intermetallic Sr3CaPt4Ga2 (C2) by DFT-r2SCAN → formation energy -0.9 eV per atom
PSe2S3F (P1) by DFT (LDA) (remark: doubtful: it relaxed to a cell whose proportions differ from the given one's by over 8%) → formation energy -0.4 eV per atom
MoV3C4 (Pmm2) by optB86b-vdW (remark: doubtful: it includes the strain energy of another functional's geometry) → formation energy 0.2 eV per atom
AgGa2AsTe2 (I-4m2) by DFT-r2SCAN → formation energy -0.3 eV per atom